Simulation summary

Q: What does harmonic transition-state theory on r2SCAN+rVV10//rev-vdW-DF2 give for CH2C(CH)O(ads) → CHC(CH)O(ads) + H(ads) on RuAl(110) with mixed Al/Ru termination (remark: the same calculation in rev-vdW-DF2 missed its lab check on barriers; the slab's lower magnetic state isn't used)?
A: The log10(k_f/s⁻¹) at 200 °C is 3.8, the log10(k_f/s⁻¹) at 300 °C is 5.4, the log10(k_f/s⁻¹) at 400 °C is 6.5 and the log10 of the reverse rate constant in s⁻¹ at 300 °C, per site at unit coverages is 5.5.

Task: estimate the rev-vdW-DF2 result for the saddle-point configuration for an inward F hop at the Cu(110) surface (1.8 F atoms/nm², between its most stable site on the surface and that 2.15 to 4.3 Å deep) (remark: a whole plane shifted sideways, so it may depend on the slab's size; the saddle leads to a state with a displaced host atom).
Answer: maximum atomic displacement d_max in the host 1.44 angstrom and energy penalty for host lattice deformation 2.14 eV

Q: What does PBEsol on HSE06 geometries give for a Mn-on-Ga substitution in zinc-blende GaAs (charge 0, spin 2, about C3v symmetry, nucleus: Ga with 4 As at 2.43 to 2.46 Å, 4.04 Å from the atom with the most spin, mean of 6 alike) (remark: the isotropic part lacks core polarization)?
A: The ⁶⁹Ga isotropic hyperfine coupling is 22.4 MHz and the anisotropic part (A∥ − a_iso)/2 of the ⁶⁹Ga hyperfine interaction is 0.91 MHz.

Task: estimate the PBEsol on HSE06 geometries result for the Mg-B pair (Mg_Al–B_Al) in wurtzite AlN (charge 0, spin 1/2, about Cs symmetry, nucleus: N with 3 Al at 1.89 to 1.90 Å, with the most spin).
Answer: ¹⁴N isotropic hyperfine coupling constant 18.6 MHz, ¹⁴N dipolar HFCC A_dip (A∥ = A_iso + 2A_dip) 31.8 MHz, ¹⁴N nuclear quadrupole coupling constant 4.98 MHz and spin density integrated over the atom's Voronoi cell 0.704 electrons

Task: estimate the PBEsol ΔSCF on HSE06 geometries result for a Ga atom (bonded to 4 N at 1.85 to 1.99 Å; 2.5 Å from the defect's centre; 1.6 Å into the GaN from the interface at the N face (000-1) of GaN) at a Si dangling bond (backed by three N) (charge +1; 0.6 Å into the amorphous Si3N4 from the interface at the N face (000-1) of GaN) in a stack of Si3N4 on polar GaN surfaces (remark: atoms' shifts narrowly missed their lab check; one small model of the interface).
Answer: XPS binding-energy shift of Ga 2p from the same atom's defect-free value 0.84 eV, initial-state term of ΔE_B(Ga 2p) relative to the same atom in the defect-free model 0.95 eV and Ga 2p chemical shift due to final-state effects, relative to the same atom in the defect-free system -0.11 eV

Task: estimate the LAK on r2SCAN geometries result for a hydroxyl's O at interstitial H (charge +1) in amorphous In-Ga-Zn oxide (In:Ga:Zn = 2:1:2) (remark: such values missed their lab check; a learned potential made the glass; some sites aren't minima in HSE06; some sites include a lasting rearrangement of the glass).
Answer: absolute value of C_Q(¹⁷O), averaged over the 6 sites with 2 In + 1 Zn coordination 4.80 MHz, absolute value of C_Q(¹⁷O), averaged over the 4 sites with 1 In + 1 Zn coordination 5.64 MHz and absolute value of C_Q(¹⁷O), averaged over the 4 sites with 1 In + 2 Zn coordination 5.99 MHz

Q: What does LAK ΔSCF on r2SCAN geometries give for a Zn atom (with a share of the trapped electrons; neighbours O at 2.00, 2.11 and 2.12 Å; nearest metal Zn at 2.53 Å; 1.54 Å from the defect) at an O vacancy with one H 3.5 Å away (charge -1; as H on metal; the missing O was bonded to 3 In and 1 Zn; the metals nearest to the vacant site are Zn at 1.5 Å, Zn at 1.7 Å, Zn at 1.8 Å, Zn at 2.4 Å and Zn at 3.2 Å) in InGaZnO4 in the amorphous state (remark: not checked against measurements; a learned potential made the glass; metals trap two of the electrons, and in HSE06 such forms are almost never as stable as charge +1; includes a lasting rearrangement of the glass; without the cell's charged background, about 0.2 eV higher per unit of positive charge)?
A: The Zn 2p XPS binding energy shift vs. the mean over Zn atoms in the defect-free film is 0.27 eV.

Task: estimate the HSE06 result for interstitial O near the interface of SiO2 on GaN(1-100) (5.4 Å into the GaN from interface 1, bonded to 4 Ga at charge +2, bonded to 1 Ga + 1 N at charge 0) (remark: one site in one model; includes a wider rearrangement of the stack; the defect moves or rebonds away from this site; this method missed its lab check).
Answer: trap energy E_T − E_V for the +2/+1 transition, with respect to the GaN valence band 1.21 eV, CTL (+2/+1) depth below the GaN CBM 2.00 eV, defect level (+2/+1) above E_V of a-SiO2 2.10 eV, separation between the amorphous SiO2 conduction-band edge and the +2/+1 trap level, E_C − E_t 5.37 eV, trap energy E_T − E_V for the +1/0 transition, with respect to the GaN valence band 1.41 eV and CTL (+1/0) depth below the GaN CBM 1.80 eV

Q: What does transition-state theory on r2SCAN+rVV10 with RPBE's prefactor give for a single Si adatom on Fe(100) (remark: this method missed its lab check on barriers)?
A: The adatom hop rate per path along the easy diffusion direction at 25 °C is 4e-10 s⁻¹, the adatom hop rate per path along the easy diffusion direction at 100 °C is 1.1e-05 s⁻¹, the adatom hop rate per path along the easy diffusion direction at 250 °C is 1.4 s⁻¹ and the adatom hop rate per path along the easy diffusion direction at 400 °C is 890 s⁻¹.

Task: estimate the PBEsol ΔSCF on r2SCAN+rVV10 geometries result for an N atom (in C6H18N3Zr; bonded to 2 C and Zr, and to Al of the surface; one of 2 alike) of reacted ZrCp(NMe2)3 (split into C6H18N3Zr (on Al and O) and C5H5 (on Al)) on clean α-Al2O3(0001) (coverage 0.73 per nm²) (remark: not checked against measurements; other products may be lower).
Answer: N 1s core-level shift (CLS) vs. gas-phase CpZr(NMe2)3 N bonded to 2 C and Zr, mean of 3 alike atoms 0.91 eV

Q: What does rev-vdW-DF2 give for Ru(dmpd)2* → Ru(CH3C(CH)CHC(CH2)CH3)(dmpd)* + H* on Ru(0001) at 3.8 NH per nm² precoverage (1.59 nm² cell, dmpd: 2,4-dimethylpentadienyl) (remark: this method missed its lab check on clean surfaces' barriers)?
A: The intrinsic activation energy of the surface step, from the adsorbed reactant is 0.17 eV and the transition-state energy relative to that on the clean surface, both referenced to the gas phase is 0.67 eV.

Task: estimate the r2SCAN result for cleavage through a sheet of interstitial H in the (100) plane of Ga2O3 [C2/m] (β-gallia-type structure, axes b < c < a, β = 104°, 11.29 H per nm² or 2 per primitive cell of the plane, neutral cell, cut between atomic planes 1.83 Å apart, with O outermost on both sides) (remark: the guests' form in the crystal is probably only metastable).
Answer: rigid decohesion energy at an opening of 2.2 Å 1.100 J/m^2 and unrelaxed W_sep at large separation 1.165 J/m^2

Task: estimate the HSE06 result for the Be-As pair (Be_C–As_C) in cubic diamond (C) (charge 0, spin 1/2, about C3v symmetry, nucleus: C with 3 C at 1.51 to 1.54 Å and 1 Be at 1.62 Å, 2.49 Å from the atom with the most spin, mean of 3 alike).
Answer: principal ¹³C hyperfine coupling constant of smallest magnitude 20.5 MHz, principal ¹³C hyperfine coupling constant of intermediate magnitude 20.6 MHz, principal ¹³C hyperfine coupling constant of largest magnitude 60.2 MHz and part of the ¹³C hyperfine constant a_iso due to core-electron spin polarization -14.8 MHz

Task: estimate the r2SCAN result for the Ti-F pair (Ti_Hf–F_O) in monoclinic HfO2 [P21/c] (charge +1, on the O site with 3 Hf at 2.04 to 2.14 Å).
Answer: Q_O (Bader, single atom at r = 2.0 Å from the defect centre) -1.25 e, Q_O (Bader, single atom at r = 2.1 Å from the defect centre) -1.21 e, Q_O (Bader, single atom at r = 2.2 Å from the defect centre) -1.30 e, Q_O (Bader, single atom at r = 2.4 Å from the defect centre) -1.32 e, Q_Hf (Bader, single atom at r = 2.7 Å from the defect centre) 2.66 e and Q_O (Bader, single atom at r = 2.9 Å from the defect centre) -1.28 e

Q: What does ωB97M-V/SMD//B3LYP-D4 give for the aqueous cleavage of the Si-C bond of SiF3-C≡CH (a cluster model of a low-k film, as made or after a plasma) by OH⁻ (3 further explicit waters, etchant at 1 mol/L, associative path) (remark: this method missed its lab check; no saddle was found, so a constrained structure stands in for it)?
A: The G_rel of the Si–O bond-forming, H-transfer transition state TS1 (25 °C, zero at separated reactants) is 34.0 kJ mol⁻¹.

Task: estimate the RPBE//r2SCAN+rVV10 result for the reaction Ga* + 3 F* + 2 C2H6(g) → Ga vacancy + GaF(C2H5)2(g) + 2 HF(g) at a top Ga atom (originally bonded to 5 F) on GaF3 (amorphous) (1.39 nm² cell) (remark: r2SCAN+rVV10 missed its lab check on which materials etch; one site of one small amorphous model).
Answer: overall reaction energy per removed atom 3.38 eV